DFT results

GGA-PBE gives SnGeSi2O8 (space group P1) a conduction-band effective mass of 0.67 m0.
GGA-PBE gives monoclinic Mg4 Se3 Te5 Zn4 (space group Pm) a conduction-band effective mass of 0.13 m0.
LDA gives a sheet of BN (space group P-6m2) (4 layers) a conduction-band effective mass of 0.53 m0.
PBE+D3(BJ) predicts that a two-dimensional crystal of monoclinic Mo1 S2 Se2 W1 (space group Cm) (number of layers: 1) (remark: doubtful) has a conduction-band effective mass of 0.54 m0.
r²SCAN gives monoclinic As2 Ga6 P3 Sb1 (space group Pm) a conduction-band effective mass of 0.09 m0.
LDA predicts that rhombohedral ordered GaP0.2As0.8 (space group R3m) has a conduction-band effective mass of 0.03 m0.
rev-vdW-DF2 gives a two-dimensional crystal of TlF-I (thickness of 2 layers) a conduction-band effective mass of 0.43 m0.
GGA-PBE gives rhombohedral Be1 F6 Pd1 (space group R-3) (remark: doubtful) a conduction-band effective mass of 3.52 m0.